{"formula": "MoSi2C3", "sg": "Imm2", "xc": "SevenNet-0 (machine-learned potential)", "atomic volume [Å³/atom]": 11}
{"formula": "SiBr2Cl", "sg": "C2/m", "case": "under an applied pressure of 0.5 GPa", "xc": "LDA", "atomic volume [Å³/atom]": 26}
{"formula": "diindium selenide (In2Se)", "sg": "Cmcm", "xc": "BEEF-vdW", "atomic volume [Å³/atom]": 31}
{"formula": "chalcopyrite-type CuPN2", "case": "(110) biaxial strain, ε = -0.8%", "xc": "r2SCAN-L", "atomic volume [Å³/atom]": 10}